Computed values

r²SCAN + Landauer transport run on heterostructure of two (110)-oriented body-centered cubic molybdenum leads separated by 2 atomic planes of (001)-oriented TiN in the rock-salt structure, stack listed bottom to top, 7:5:7 surface unit cells, maximum strain 2.6%, twist between close-packed rows of successive crystals 9° then 9° (remark: this method missed its lab check on sharp joins of pure metals; an idealized interface) finished: specific resistance (resistance × area) = 1.50 fΩ m², average electron reflection coefficient = 64.6 %, Landauer–Büttiker conductance per unit area = 0.4298 ×10¹⁵ S/m²
r²SCAN+rVV10 run on NiCl2 (bulk) (space group R-3m), etch reaction NiCl2(s) + iPrOH(g) → NiCl(OiPr)(g) + HCl(g) finished: overall reaction energy per atom removed = 3.18 eV
rev-vdW-DF2 run on elementary step HCHO* → HCO* + H* on CH-covered Ir(111) with 3.9 preadsorbed CH per nm², in-plane cell area 1.03 nm² (remark: this method missed its lab check on clean surfaces' barriers; the saddle is mainly another motion than the bond's breaking; the clean surface's value is doubtful) finished: ΔETS relative to the clean surface (gas-phase reference for both) = 0.16 eV
r²SCAN run on wurtzite Ga0.75Sc0.25N containing 12.5 at.% boron relative to total cations, relaxed lattice parameters and positions (zero stress), one Ga30Sc12B6N48 SQS, no configurational averaging (remark: not checked against measurements) finished: ε11^S (static, ⊥ c) = 11.96, static dielectric tensor component ε33 at fixed strain = 14.33